We ran HSEsol on HfSSe [P-3m1] (P-3m1 order with 12% unlike pairs) (remark: doubtful: it includes the strain energy of another functional's geometry) and found that its total energy with respect to the P3m1 configuration with 38% unlike-atom pairs is 1.869 meV/atom.

We ran LDA on SSeZn2 [P63mc] (remark: doubtful: it includes the strain energy of another functional's geometry) and found that its total energy with respect to the P3m1 configuration with 38% unlike-atom pairs is 0.272 meV/atom.